DFT results

According to r²SCAN+rVV10//rev-vdW-DF2, MoOCl₃ adsorbed on Mo(110) already carrying 3.6 C₂H₅ adsorbates per square nanometre (cell cross-section 1.12 nm^2) (remark: the same calculation in rev-vdW-DF2 missed its lab check on clean surfaces; it may split as it lands) has an adsorption energy (negative if bound) of -4.79 eV. At the rev-vdW-DF2 level, O₂ adsorbed on Ru(0001) already carrying 5.9 CH₃ adsorbates per square nanometre (cell cross-section 1.02 nm^2) (remark: this method missed its lab check on clean surfaces; an adsorbed state may be short-lived) shows an adsorption energy (negative if bound) of -2.33 eV. According to rev-vdW-DF2, atomic I adsorbed on Rh(111) precovered with 1.9 (Cp) per nm² (1.57 nm² cell) (remark: this method missed its lab check on clean surfaces) has an adsorption energy (negative if bound) of -3.33 eV.